Mn2Fe3Al3 (Immm) was studied in r2SCAN meta-GGA, where its γ (most stable face and termination) equals 1.76 J/m². Within r2SCAN meta-GGA, rhombohedral Co$_{5}$Fe$_{12}$Ce$_{2}$ (R-3m) is found to have a γ (most stable face and termination) of 1.20 J/m² and a work function of the most stable termination of the lowest-energy surface of 2.65 eV. Within r2SCAN+rVV10, orthorhombic CeSbTe (Pnma) is found to have a γ (most stable face and termination) of 0.46 J/m². monoclinic Cu$_{2}$Sc$_{6}$O (P2$_{1}$/c) was studied in r2SCAN meta-GGA, where its γ (most stable face and termination) equals 1.59 J/m². Within r2SCAN meta-GGA, GaV$_{2}$C MAX phase is found to have a γ (most stable face and termination) of 1.89 J/m² and a work function of the most stable termination of the lowest-energy surface of 4.29 eV. Within r2SCAN meta-GGA, monoclinic Zn$_{2}$Ba$_{3}$Sb$_{4}$ (C2/m) is found to have a γ (most stable face and termination) of 0.38 J/m². Ti6ON5 (C2/m) was studied in r2SCAN meta-GGA, where its γ (most stable face and termination) equals 1.46 J/m² and its work function of the most stable termination of the lowest-energy surface equals 2.58 eV. Within r2SCAN+rVV10, AgBiTe (C2/m) is found to have a γ (most stable face and termination) of 0.19 J/m² and a work function of the most stable termination of the lowest-energy surface of 4.33 eV. orthorhombic Al$_{4}$Th$_{3}$ (Immm) was studied in r2SCAN+rVV10, where its γ (most stable face and termination) equals 1.18 J/m² and its work function of the most stable termination of the lowest-energy surface equals 2.74 eV. Within r2SCAN meta-GGA, Sc5As2Se2 (Cmce) is found to have a γ (most stable face and termination) of 0.59 J/m² and a work function of the most stable termination of the lowest-energy surface of 3.43 eV. Within r2SCAN meta-GGA, trigonal Nb$_{6}$TlTe$_{8}$ (P-3) is found to have a γ (most stable face and termination) of 0.21 J/m². Within r2SCAN+rVV10, CuSn2Sb3 (Cc) is found to have a γ (most stable face and termination) of 0.52 J/m². Within r2SCAN meta-GGA, tetragonal Co$_{5}$Fe$_{3}$ (P4/mmm) is found to have a γ (most stable face and termination) of 2.42 J/m² and a work function of the most stable termination of the lowest-energy surface of 4.78 eV. orthorhombic Pt$_{2}$Sc$_{5}$ (Ibam) was studied in r2SCAN meta-GGA, where its γ (most stable face and termination) equals 1.23 J/m² and its work function of the most stable termination of the lowest-energy surface equals 2.86 eV. Within r2SCAN meta-GGA, orthorhombic Sn$_{4}$Ag (Ccce) is found to have a γ (most stable face and termination) of 0.43 J/m² and a work function of the most stable termination of the lowest-energy surface of 4.09 eV. Sc2CuSb4 (P-4m2) was studied in r2SCAN+rVV10, where its γ (most stable face and termination) equals 0.64 J/m² and its work function of the most stable termination of the lowest-energy surface equals 4.99 eV.